Calculated properties

SiH3(NMe2) adsorbed on hydroxylated tetragonal SrTiO3(001), SrO-ended, with 3.3 OH that bridge two Sr and 3.3 lattice OH per nm², coverage 0.83 per nm², intact by r²SCAN+rVV10 (remark: the real surface's reconstruction is left out; the surface is metastable, as it has a lower form; a bond of the surface opens) -> largest change in C-N bond length on adsorption 0.011 Å